Calculations on an O atom (bonded to 3 Ga; 2.75 Å from the defect) at an O vacancy with one H 2.2 Å away (charge -1; as H on metal; the missing O was bonded to 2 Ga and 1 Zn; the metals nearest to the vacant site are Ga at 1.6 Å, Ga at 1.7 Å, Zn at 2.4 Å, Ga at 3.0 Å and Ga at 3.1 Å) in amorphous Ga-Zn oxide (Ga:Zn = 5:1) with r2SCAN (remark: not checked against measurements; a learned potential made the glass; metals trap two of the electrons; without the cell's charged background, about 0.2 eV higher per unit of positive charge; with the core hole its sign may differ) yield a ΔEB(O 1s, initial state) with respect to the pristine-film O average of 0.49 eV and an initial-state O 1s core-level binding energy shift relative to the same atom in the defect-free structure of 0.26 eV.
With r2SCAN, we obtain for an O atom (bonded to 2 In and 1 Ga; 3.98 Å from the defect) at an O vacancy (charge +2; the missing O was bonded to 2 In and 1 Ga; nearest metals In at 2.0 Å, In at 2.1 Å, Ga at 2.4 Å, In at 2.9 Å and Ga at 3.4 Å) in a-In-Ga-O (cation ratio In:Ga = 2:1) (remark: not checked against measurements; a learned potential made the glass; includes a lasting rearrangement of the glass; without the cell's charged background, about 0.2 eV higher per unit of positive charge; with the core hole its sign may differ) a ΔEB(O 1s, initial state) with respect to the pristine-film O average of -0.35 eV and an initial-state O 1s core-level binding energy shift relative to the same atom in the defect-free structure of -0.08 eV.
With r2SCAN, we obtain for an O atom (bonded to 3 Ga and 1 Zn; 2.60 Å from the defect) at interstitial H (charge -1; as H on metal; nearest metals Ga at 1.6 Å, Zn at 1.8 Å, Ga at 2.8 Å, Ga at 2.9 Å and In at 3.1 Å) in amorphous In-Ga-Zn oxide (In:Ga:Zn = 1:4:1) (remark: not checked against measurements; a learned potential made the glass; usually not the lowest form at this charge; includes a lasting rearrangement of the glass; without the cell's charged background, about 0.2 eV higher per unit of positive charge; with the core hole its sign may differ) a ΔEB(O 1s, initial state) with respect to the pristine-film O average of -0.16 eV and an initial-state O 1s core-level binding energy shift relative to the same atom in the defect-free structure of -0.03 eV.
With r2SCAN, we obtain for an O atom (bonded to 2 Ga and 1 Zn; 3.69 Å from the defect) at interstitial H (charge +1; as a hydroxyl; nearest metals Ga at 2.5 Å, In at 2.7 Å, Zn at 2.8 Å, Ga at 3.1 Å and In at 3.1 Å) in amorphous phase of In-Ga-Zn-O with 3:2:1 cation stoichiometry (remark: not checked against measurements; a learned potential made the glass; includes a lasting rearrangement of the glass; without the cell's charged background, about 0.2 eV higher per unit of positive charge; with the core hole its sign may differ) a ΔEB(O 1s, initial state) with respect to the pristine-film O average of 0.54 eV and an initial-state O 1s core-level binding energy shift relative to the same atom in the defect-free structure of 0.08 eV.